According to optB86b-vdW, Ti₄MoC₄N (#166) has a density of states within about 0.4 eV of the Fermi level of 0.346 states/eV per atom. At the HSE06 level, the (010) surface of Y5ZrSb6 (C2/m) (19.3 Å film) (remark: doubtful: it includes the strain energy of another functional's geometry) shows a surface energy of 1.09 J/m².